{"compound": "hydrogen-covered GaN(0001)", "system": "neutral S atom on N's site, fractional H surface coverage 0.75, slab supercell with 1.05 nm² surface area per side", "method": "r2SCAN+rVV10", "remark": "the polar slab has an unscreened field; the reference has a trapped carrier, so it depends on that one's depth", "mean distance from S in the second atomic layer to its bonded host neighbours [Å]": 2.31, "average bond length between S and its host neighbors in the fourth atomic layer [Å]": 2.26, "mean bond length ⟨d(S–host)⟩ for S at a site in the 6th atomic layer [Å]": 2.25}
{"compound": "H-covered (110) surface of diamond", "system": "neutral S atom on C's site, 1.07 nm² slab cell", "method": "r2SCAN+rVV10", "remark": "a carrier lies partly on the slab's underside; the reference's carrier lies at the surface, so it depends on that one's depth", "mean S–host bond length ⟨d⟩ at a site in the outermost atomic layer [Å]": 1.86}